Simulation summary

| Compound | Space group | Method | Total magnetic moment per atom [Bohr magnetons per atom] |
|---|---|---|---|
| Ti₅GaSi₂ | I4/mcm | DFT (r2SCAN) | 0.00 |